Computed values

Nb3Mn3C (I41md) | r2SCAN | maximum local magnetic moment: 3.36 Bohr magnetons | saturation magnetic polarisation Js: 0.26 T | absolute value of the spin polarization at EF: 11 % | lowest energy among non-FM spin configurations, referenced to FM: -135 meV per magnetic atom
monoclinic CaB2H8 (C2) | QSGW with the vertex | fundamental gap from vertex-corrected quasiparticle self-consistent GW: 8.58 eV | minimum direct band gap from QSGW with vertex corrections: 9.15 eV
orthorhombic Pa2MnO6 (Cmcm) | r²SCAN+U | maximum local magnetic moment: 4.36 Bohr magnetons | saturation magnetic polarisation Js: 0.00 T | lowest energy among non-FM spin configurations, referenced to FM: -1 meV per magnetic atom
LaPrFe2O6 (Pmc21) | r²SCAN+U (remark: 4f moments left out) | maximum local magnetic moment: 3.93 Bohr magnetons | saturation magnetic polarisation Js: 0.00 T | lowest energy among non-FM spin configurations, referenced to FM: -236 meV per magnetic atom
TcN4Cl2 (C2/m) | r²SCAN+rVV10 | cell volume per atom: 22.6 Å3/atom
hexagonal Fe4KRbO7 (P63mc) | r2SCAN | net magnetization: 0.00 Bohr magnetons per atom
IrSCl3 (C2) | r²SCAN+rVV10 | calculated band gap: 2.09 eV
tetragonal Cd4CsAs3 (P4/mmm) | HSE06 | calculated direct band gap: 0.84 eV